hydroxylated wurtzite ZnO(0001), with 5.6 bridging OH per nm², band of the rock of CH3 bonded to Si (mixed with the antisymmetric Si-C stretch of CH3 bonded to Si; the 2nd highest in wavenumber of 3 such; 2 modes per cell) at the reacting site after the step O-H* + SiMe3(NMe2) → O-SiMe3* + HNMe2, 1.1 nm² cell / PBEsol (remark: not checked against measurements; the slab has an unscreened polarization field; the product may have lower forms) / IR intensity per cell with the field normal to the surface: 1.5 km/mol
polar orthorhombic (Pca21) Hf0.5Zr0.5O2 with Ga on 6.25% of the cation sites and compensating vacancies on 1.56% of the O sites, (001) film at +1% biaxial strain, one quasi-random Hf15Zr15Ga2O63 cell, lowest unconstrained path found for polarization reversal in 32 formula units / r²SCAN (remark: not checked against measurements; the path passes a structure below both polar states) / ΔE_sw (switching barrier): 13.1 meV per formula unit
gaseous Sn(NH2), name: amidotin / ωB97M-V//ωB97X-D3(BJ) / energy of the relaxed cation relative to the cation at the neutral geometry: -0.03 eV / E(anion, optimized) − E(anion, neutral geometry): -0.18 eV
bare Ge(100) in the p(2×2) buckled-dimer reconstruction, C atom (bonded to O and 2 C, and to Ge of the surface) of intact adsorbed acetylacetone (enol), coverage 0.78 per nm² / r2SCAN ΔSCF on r2SCAN+rVV10 geometries (remark: not checked against measurements) / C 1s XPS chemical shift with respect to the C atom of gaseous acetylacetone that is bonded to O and 2 C and lies 1.31, 1.38 and 1.49 Å from its non-hydrogen neighbours: -2.58 eV / initial-state part of the C 1s shift (relative to C bonded to O and 2 C in gaseous Hacac, 1.31, 1.38 and 1.49 Å from its heavy neighbours): -0.12 eV / final-state (screening) part of the C 1s shift (relative to C bonded to O and 2 C in gaseous Hacac, 1.31, 1.38 and 1.49 Å from its heavy neighbours): -2.46 eV
a-In-Ga-O (cation ratio In:Ga = 1:1), In atom (bonded to 5 O; to 6 O without the defect; 2.61 Å from the defect) at an O vacancy holding one H (charge -1; as H on metal; the missing O was bonded to 4 In; nearest metals In at 2.1 Å, In at 2.3 Å, In at 2.3 Å, In at 2.6 Å and Ga at 3.1 Å) / r²SCAN (remark: not checked against measurements; a learned potential made the glass; it may ionize in a larger cell; metals trap two of the electrons, and in HSE06 such forms are almost never as stable as charge +1; without the cell's charged background, about 0.2 eV higher per unit of positive charge; with the core hole its sign may differ) / ΔE_B(In 1s, initial state) with respect to the pristine-film In average: -0.09 eV / defect-induced initial-state shift in the In 1s binding energy of the same atom: 0.22 eV
the reaction MoOCl* → MoCl* + O* on Mo/N-terminated β-Mo2N(001) / harmonic transition-state theory on r2SCAN+rVV10//rev-vdW-DF2 (remark: the same calculation in rev-vdW-DF2 missed its lab check on barriers) / 200 °C forward rate constant, log10(k/s⁻¹): -5.6 / 300 °C forward rate constant, log10(k/s⁻¹): -2.3 / 400 °C forward rate constant, log10(k/s⁻¹): 0.0 / log10 of the reverse rate coefficient in s⁻¹ per surface site at 300 °C, for unit coverages of the reacting species: 8.6
a-SiO2 (4.1 OH/nm²), tris(acetylacetonato)ruthenium adsorbed on a full inhibitor layer of (dimethylamino)trimethylsilane (bound by SiMe3(NMe2) + H* → SiC3H9* + C2H7N; 2.8 per nm²), 1.45 nm² cell, gas at 10 Pa / transition-state theory on optB88-vdW//r2SCAN+rVV10 (remark: not checked against measurements; crowded by its periodic images; one patch of a glass that a learned potential made; the slab has a lower form; with estimated vibrations) / common logarithm of the fraction of sites occupied by the intact molecule at equilibrium at 250 °C, disregarding reactions: -4.4
a-HfO2 (6.7 OH/nm²), reaction [C4H10O3P]H* + HfCp(NMe2)3 → [C4H10O3P]Hf(C5H5)(NMe2)2* + HNMe2 (HfCp(NMe2)3 = (cyclopentadienyl)tris(dimethylamido)hafnium) at a full inhibitor layer of butylphosphonic acid (bound by BuPO3H2 + OH* → PC4H10O3* + H2O; 3.3 per nm²), 1.19 nm² cell / HSE06-D3(BJ)//r2SCAN+rVV10 (remark: not checked against measurements; one patch of a glass that a learned potential made) / reaction energy to the adsorbed products, relative to the separated reactants: -0.71 eV / reaction energy from the separated reactants to the separated products: -0.77 eV